DFT results

orthorhombic Fe₃Pt₂Pd [Imma], spins alternating (110) planes by DFT-r2SCAN => mean atomic volume 13.9 Å³ per atom
tetragonal MgNa₂SnSe₄ [I4̄] by DFT (LDA) => mean atomic volume 27.1 Å³ per atom